crystal  space group  method  compression modulus [GPa]
Sc3SiSe2  Immm, #71  HSE06  85
VNi2Si3  P-4m2  PET-OMat-S (machine-learned potential)  160
Hf2CrN3  I4/mmm  GGA-PBEsol  248
ordered Cs0.5K0.5TiO6I  C2, #5  SevenNet-l3i5 (machine-learned potential)  47
Co2Pt2NiAl  P4mm, #99  PET-OMat-S (machine-learned potential)  172
NbPtAu  Cmcm, #63  GGA-PBEsol  235
Co4Ni2Pt3Cu  Cm  EAM (force field)  196
Pb4SSe2Te  P4/mmm  GGA-PBEsol  52
Ca2Bi2O7  Imma, #74  SevenNet-0 (machine-learned potential)  103
Cu2Ga4P2Se3S  C2  PET-OMAD-S (machine-learned potential)  74
Ba2ZrSnO6  Fm-3m  rigid-ion Morse (force field)  166
Ruddlesden-Popper Rb3Cd2Cl7  -  SevenNet-l3i5 (machine-learned potential)  21
Ta3NbRu4  I4/mmm  MACE-MPA-0 (machine-learned potential)  217
MgAg2TiSe4  I-4, #82  GGA-PBEsol  55
Ir4InSe8  F-43m, #216  GGA-PBEsol  68
Sr2ZrTaO6  Fm-3m, #225  SG4  179
Ta2WB2  P4/mbm, #127  PET-OMat-S (machine-learned potential)  287
Au12Ge  Im-3, #204  GGA-PBEsol  155
PtIn5  P21/m, #11  GGA-PBEsol  62
BaGa2Se4  Cccm  PET-MAD-S 1.6 (machine-learned potential)  29
ordered HfS1.6Se0.4  C2/m, #12  PET-MAD-S 1.6+D3(BJ) (machine-learned potential)  35
Zr4Zn2S  C2/m, #12  PET-OMat-S (machine-learned potential)  107
Hf5CuZn4  P4/mmm, #123  GGA-PBEsol  130
Ce2CoIr3B4C2  C222, #21  MACE-MPA-0 (machine-learned potential)  198